With r²SCAN ΔSCF on r²SCAN+rVV10 geometries, we obtain for a surface Al atom (bonded to 3 O, and to N of the adsorbate; 0.4 Å above the adsorbate-free surface's top heavy atom) beside reacted SiH3(NiPr2) (split into C6H16NSi (on Al and O) and H (on Al)) on Al<sub>2</sub>O<sub>3</sub>(0001) (α phase, clean surface) (coverage 0.73 per nm²) (remark: its lab check passed, but had no case like this; other products may be lower) an Al 2p3/2 chemical shift referenced to the substrate's own Al 2p3/2 line of 0.27 eV, an Al 2p3/2 BE shift from the substrate line (initial-state part only) of 0.09 eV and a final-state relaxation term in BE(Al 2p3/2) − BE(substrate Al 2p3/2) of 0.18 eV.